First-principles data

Calculations on Ba_Hf–Hᵢ in monoclinic HfO₂ (space group P2₁/c) (charge 0, spin 1/2, about C1 symmetry, nucleus: Hf with 7 O at 2.00 to 2.77 Å, 2.77 Å from the atom with the most spin) with hybrid DFT (HSE06) (remark: this charge is never the stable one) yield a net spin on the atom (in its Voronoi cell) of -0.010 electrons, a net p spin on the atom (in its PAW sphere) of -0.001 electrons and a net d spin on the atom (in its PAW sphere) of -0.009 electrons.

Calculations on P_C–Sc_Si in 4H-SiC (4H polytype, charge +1, spin 1/2, on the quasi-cubic site of C and the quasi-cubic site of Si, about Cs symmetry, nucleus: Si with 4 C at 1.87 to 1.89 Å, 4.48 Å from the atom with the most spin, mean of 2 alike) with r2SCAN on HSE06 geometries yield a net spin on the atom (in its Voronoi cell) of 0.011 electrons.